First-principles data

compound, system, theory, remark, Gibbs free energy barrier at 25 °C (largest rise from the reactants or any preceding minimum) [kJ/mol], "log10 k (Eyring, per bond, k in s⁻¹, 25 °C, 1 M etchant)"
the aqueous cleavage of the Si-Si bond of SiH(OSiH3)(SiH3)-SiH3 (a cluster model of silicon's native oxide) by HF, "3 further explicit waters, etchant at 1 mol/L, associative path", PBE0-D3(BJ)/SMD//B3LYP-D4, this method missed its lab check, 90.0, -3.0